Calculated properties

compound	case	theory	remark	quadrupole coupling C_Q of ¹⁷O [MHz]	field-gradient asymmetry η
amorphous InGaZnO4 (cooled at 270 K/ps)	O atom (bonded to 3 In and 1 Ga; 3.03 Å from the defect) at an O vacancy holding one H (charge -1; as H on metal; the missing O was bonded to 2 In and 1 Ga; nearest metals Zn at 1.7 Å, In at 2.0 Å, In at 2.5 Å, Zn at 3.0 Å and Ga at 3.5 Å)	r2SCAN	such values missed their lab check; a learned potential made the glass; it may ionize in a larger cell; metals trap two of the electrons, and in HSE06 such forms are almost never as stable as charge +1	-2.44	0.64